Calculated properties

clean InP(110), surface In atom (bonded to H and 3 P; 0.1 Å below the adsorbate-free surface's top heavy atom) beside the adsorbed product of the step H2 → H* + H* (H2 dissociates at a bond to H), adsorbed at a surface density of 0.68 × 10¹⁴ per cm²
functional: HSE06 ΔSCF on r2SCAN+rVV10 geometries
remark: its lab check passed, but had no case like this; its calibration, in a metal, may not carry over; the product may have lower forms
binding energy Eb of the indium 3d5/2 level with respect to the vacuum level of the surface without adsorbates (calibrated to one measured line): 448.97 eV